formula  symmetry  case  theory  remark  result
YAu2  I4/mmm  (100) top surface, current along [010], single crystal with fully diffuse surfaces  r2SCAN + a Boltzmann size-effect model  not checked against measurements; its bulk resistivity comes from a calculation that missed its lab check  square-wire resistivity at 295 K (5 nm wide) 40.7 μΩ cm; square-wire resistivity at 295 K (10 nm wide) 26.5 μΩ cm; square-wire resistivity at 295 K (20 nm wide) 19.2 μΩ cm
Au₅Sr  #191  (10-11) single crystal, transport along [-12-10], fully diffuse surface scattering (p = 0)  r2SCAN + a Boltzmann size-effect model  not checked against measurements; its bulk resistivity comes from a calculation that missed its lab check  square-wire resistivity at 295 K (5 nm wide) 55.0 μΩ cm; square-wire resistivity at 295 K (10 nm wide) 39.5 μΩ cm; square-wire resistivity at 295 K (20 nm wide) 31.3 μΩ cm
CaCu5-type Cu₅La  -  monocrystalline, zero surface specularity, mean over crystallographic orientations  r2SCAN + a Boltzmann size-effect model  not checked against measurements; its bulk resistivity comes from a calculation that missed its lab check; the phonons aren't converged  square-wire resistivity at 295 K (5 nm wide) 51.4 μΩ cm; square-wire resistivity at 295 K (10 nm wide) 39.1 μΩ cm; square-wire resistivity at 295 K (20 nm wide) 32.9 μΩ cm; square-wire resistivity at 295 K (50 nm wide) 29.4 μΩ cm
ZrSi2-type HfSi₂  -  (110) single crystal, transport along [001], fully diffuse surface scattering (p = 0)  r2SCAN + a Boltzmann size-effect model  not checked against measurements; its bulk resistivity comes from a calculation that missed its lab check  square-wire resistivity at 295 K (5 nm wide) 40.0 μΩ cm; square-wire resistivity at 295 K (10 nm wide) 25.9 μΩ cm; square-wire resistivity at 295 K (20 nm wide) 18.7 μΩ cm
L10 ZnPt  #123  (100) single crystal, transport along [010], fully diffuse surface scattering (p = 0)  r2SCAN + a Boltzmann size-effect model  not checked against measurements; its bulk resistivity comes from a calculation that missed its lab check  square-wire resistivity at 295 K (5 nm wide) 35.5 μΩ cm; square-wire resistivity at 295 K (10 nm wide) 20.0 μΩ cm; square-wire resistivity at 295 K (20 nm wide) 11.9 μΩ cm
Os  #194  single-crystalline, (0001) top surface, in-plane current with I ⟂ [11-20], specularity parameter p = 0 at all surfaces  r2SCAN + a Boltzmann size-effect model  not checked against measurements  square-wire resistivity at 295 K (5 nm wide) 20.7 μΩ cm; square-wire resistivity at 295 K (10 nm wide) 14.3 μΩ cm; square-wire resistivity at 295 K (20 nm wide) 11.2 μΩ cm
hcp Ca  #194  (10-11) single crystal, transport along [-12-10], fully diffuse surface scattering (p = 0)  r2SCAN + a Boltzmann size-effect model  not checked against measurements  square-wire resistivity at 295 K (5 nm wide) 44.8 μΩ cm; square-wire resistivity at 295 K (10 nm wide) 27.0 μΩ cm; square-wire resistivity at 295 K (20 nm wide) 17.9 μΩ cm
ReAl₆  #63  monocrystalline, zero surface specularity, mean over crystallographic orientations  PBEsol + a Boltzmann size-effect model  not checked against measurements; its bulk resistivity comes from a calculation that missed its lab check  square-wire resistivity at 295 K (5 nm wide) 124 μΩ cm; square-wire resistivity at 295 K (10 nm wide) 88.1 μΩ cm; square-wire resistivity at 295 K (20 nm wide) 70.0 μΩ cm; square-wire resistivity at 295 K (50 nm wide) 59.6 μΩ cm
Ni₄YSi  #65  top-surface normal (011), J in the surface plane, J ⊥ [100], single crystal, p = 0, b > a setting  r2SCAN + a Boltzmann size-effect model  not checked against measurements; its bulk resistivity comes from a calculation that missed its lab check  square-wire resistivity at 295 K (5 nm wide) 33.1 μΩ cm; square-wire resistivity at 295 K (10 nm wide) 22.6 μΩ cm; square-wire resistivity at 295 K (20 nm wide) 17.3 μΩ cm
epsilon-InNi  #191  monocrystalline, zero surface specularity, mean over crystallographic orientations  r2SCAN + a Boltzmann size-effect model  not checked against measurements; its bulk resistivity comes from a calculation that missed its lab check  square-wire resistivity at 295 K (5 nm wide) 73.3 μΩ cm; square-wire resistivity at 295 K (10 nm wide) 45.5 μΩ cm; square-wire resistivity at 295 K (20 nm wide) 31.1 μΩ cm; square-wire resistivity at 295 K (50 nm wide) 22.1 μΩ cm
purple plague (Al₂Au)  -  monocrystalline, zero surface specularity, mean over crystallographic orientations  PBEsol + a Boltzmann size-effect model  not checked against measurements; its bulk resistivity comes from a calculation that missed its lab check  square-wire resistivity at 295 K (5 nm wide) 25.5 μΩ cm; square-wire resistivity at 295 K (10 nm wide) 15.6 μΩ cm; square-wire resistivity at 295 K (20 nm wide) 10.6 μΩ cm; square-wire resistivity at 295 K (50 nm wide) 7.56 μΩ cm
RhBe  Pm-3m  averaged over orientations, single crystal with fully diffuse surfaces  r2SCAN with spin–orbit coupling + a Boltzmann size-effect model  not checked against measurements; its bulk resistivity comes from a calculation that missed its lab check  square-wire resistivity at 295 K (5 nm wide) 17.4 μΩ cm; square-wire resistivity at 295 K (10 nm wide) 11.8 μΩ cm; square-wire resistivity at 295 K (20 nm wide) 9.05 μΩ cm; square-wire resistivity at 295 K (50 nm wide) 7.45 μΩ cm
Li2PdIn  F-43m  (110) top surface, current along [1-10], single crystal with fully diffuse surfaces  r2SCAN + a Boltzmann size-effect model  not checked against measurements; its bulk resistivity comes from a calculation that missed its lab check  square-wire resistivity at 295 K (5 nm wide) 26.6 μΩ cm; square-wire resistivity at 295 K (10 nm wide) 17.2 μΩ cm; square-wire resistivity at 295 K (20 nm wide) 12.5 μΩ cm
L12 ZrAl₃  -  (001) single crystal, transport along [100], fully diffuse surface scattering (p = 0)  r2SCAN + a Boltzmann size-effect model  not checked against measurements; its bulk resistivity comes from a calculation that missed its lab check  square-wire resistivity at 295 K (5 nm wide) 29.1 μΩ cm; square-wire resistivity at 295 K (10 nm wide) 19.4 μΩ cm; square-wire resistivity at 295 K (20 nm wide) 14.4 μΩ cm
ordered Mg₀.₅Cd₀.₅Ag  #225  single-crystalline, (110) top surface, in-plane current with I ⟂ [1-10], specularity parameter p = 0 at all surfaces  r2SCAN + a Boltzmann size-effect model  not checked against measurements; its bulk resistivity comes from a calculation that missed its lab check  square-wire resistivity at 295 K (5 nm wide) 20.9 μΩ cm; square-wire resistivity at 295 K (10 nm wide) 12.8 μΩ cm; square-wire resistivity at 295 K (20 nm wide) 8.59 μΩ cm
Ti3AlC2  P63/mmc  (10-10) top surface, current along [-12-10], single crystal with fully diffuse surfaces  r2SCAN + a Boltzmann size-effect model  not checked against measurements; its bulk resistivity comes from a calculation that missed its lab check  square-wire resistivity at 295 K (5 nm wide) 36.2 μΩ cm; square-wire resistivity at 295 K (10 nm wide) 24.0 μΩ cm; square-wire resistivity at 295 K (20 nm wide) 17.8 μΩ cm
Mo₃Al₈  #12  single-crystalline, (011) top surface, in-plane current with I ⟂ [100], specularity parameter p = 0 at all surfaces  r2SCAN + a Boltzmann size-effect model  not checked against measurements; its bulk resistivity comes from a calculation that missed its lab check; it has a gap in HSE06, so may be no metal  square-wire resistivity at 295 K (5 nm wide) 1150 μΩ cm; square-wire resistivity at 295 K (10 nm wide) 700 μΩ cm; square-wire resistivity at 295 K (20 nm wide) 461 μΩ cm
CrB-type ZrSi  -  (100) single crystal, transport along [001], fully diffuse surface scattering (p = 0)  r2SCAN + a Boltzmann size-effect model  not checked against measurements; its bulk resistivity comes from a calculation that missed its lab check  square-wire resistivity at 295 K (5 nm wide) 45.5 μΩ cm; square-wire resistivity at 295 K (10 nm wide) 28.8 μΩ cm; square-wire resistivity at 295 K (20 nm wide) 19.9 μΩ cm
L12 Zn₃Nb  -  monocrystalline, zero surface specularity, mean over crystallographic orientations  r2SCAN + a Boltzmann size-effect model  not checked against measurements; its bulk resistivity comes from a calculation that missed its lab check  square-wire resistivity at 295 K (5 nm wide) 40.9 μΩ cm; square-wire resistivity at 295 K (10 nm wide) 26.1 μΩ cm; square-wire resistivity at 295 K (20 nm wide) 18.6 μΩ cm; square-wire resistivity at 295 K (50 nm wide) 14.2 μΩ cm
D022 Ni₃Ta  #139  single-crystalline, (111) top surface, in-plane current with I ⟂ [1-10], specularity parameter p = 0 at all surfaces  r2SCAN + a Boltzmann size-effect model  not checked against measurements; its bulk resistivity comes from a calculation that missed its lab check  square-wire resistivity at 295 K (5 nm wide) 42.6 μΩ cm; square-wire resistivity at 295 K (10 nm wide) 26.7 μΩ cm; square-wire resistivity at 295 K (20 nm wide) 18.6 μΩ cm
Ir  -  monocrystalline, zero surface specularity, mean over crystallographic orientations  r2SCAN + a Boltzmann size-effect model  not checked against measurements  square-wire resistivity at 295 K (5 nm wide) 11.9 μΩ cm; square-wire resistivity at 295 K (10 nm wide) 8.22 μΩ cm; square-wire resistivity at 295 K (20 nm wide) 6.35 μΩ cm; square-wire resistivity at 295 K (50 nm wide) 5.29 μΩ cm
orthorhombic Cu₃Ge  -  top surface (001), transport along [100], monocrystalline, completely diffuse boundary scattering, cell chosen with a < b  r2SCAN + a Boltzmann size-effect model  not checked against measurements; its bulk resistivity comes from a calculation that missed its lab check  square-wire resistivity at 295 K (5 nm wide) 20.4 μΩ cm; square-wire resistivity at 295 K (10 nm wide) 13.3 μΩ cm; square-wire resistivity at 295 K (20 nm wide) 9.58 μΩ cm
SnCu₃  #194  monocrystalline, zero surface specularity, mean over crystallographic orientations  RPBE + a Boltzmann size-effect model  not checked against measurements; its bulk resistivity comes from a calculation that missed its lab check  square-wire resistivity at 295 K (5 nm wide) 29.1 μΩ cm; square-wire resistivity at 295 K (10 nm wide) 18.7 μΩ cm; square-wire resistivity at 295 K (20 nm wide) 13.4 μΩ cm; square-wire resistivity at 295 K (50 nm wide) 10.3 μΩ cm
Co₂YB₂  #139  single-crystalline, (110) top surface, in-plane current with I ⟂ [1-10], specularity parameter p = 0 at all surfaces  r2SCAN + a Boltzmann size-effect model  not checked against measurements; its bulk resistivity comes from a calculation that missed its lab check  square-wire resistivity at 295 K (5 nm wide) 28.2 μΩ cm; square-wire resistivity at 295 K (10 nm wide) 19.2 μΩ cm; square-wire resistivity at 295 K (20 nm wide) 14.3 μΩ cm